Calculated properties

crystal	system	functional	remark	isotropic ²⁹Si hyperfine coupling a [MHz]	axial ²⁹Si hyperfine coupling b (A∥ = a + 2b) [MHz]
Si	V_{Si}-Sn_{Si} pair, charge 0, spin 1, about D3d symmetry, nucleus: Si with 3 Si at 2.35 to 2.40 Å and 1 Sn at 2.86 Å, with the most spin, mean of 6 alike	DD-PBE0 on HSE06 geometries	the ground state is unsure; the isotropic part lacks core polarization	-63.5	-10.0